{"formula": "WMo₂S₁₄", "sg": "P312, #149", "xc": "HSE06+D3", "volume [Å³ per atom]": 22.9}
{"formula": "AgSc₃₁Se₃₂S₁₆(001) surface", "sg": "C2/m, #12", "xc": "r2SCAN meta-GGA", "surface energy [J/m²]": 0.64}